{"compound": "Sr2CuGaO3S", "space_group": "P4/nmm", "method": "phonons at Γ and the response to a field (r²SCAN+rVV10)", "static permittivity entered in the AMSET transport calculation": 14.4, "effective polar optical phonon energy [meV]": 48}